Computed values

GdIn$_{13}$Se$_{21}$ (space group P1) by r2SCAN+rVV10 (remark: the magnetic order is undecided) -> maximum local magnetic moment 6.98 μ_B, spontaneous magnetization 0.09 T, ferromagnetic stabilization energy relative to the lowest competing magnetic order 0.0 meV per magnetic atom
Cu$_{2}$HgZn$_{5}$Al$_{2}$Te$_{10}$(101) slab (space group C2) by r2SCAN+rVV10 -> surface energy σ 0.46 J m⁻²
KAlF$_{4}$ (space group P4/mbm) by G0W0 from r2SCAN -> minimum direct band gap E$_{g}$ (G0W0 on r2SCAN) 12.57 eV, r2SCAN-based G0W0 direct–fundamental gap difference 0.03 eV
Ga$_{3}$W$_{2}$S$_{7}$ (space group P-6) by HSE06+D3 -> ΔH$_{f}$ -0.81 eV per atom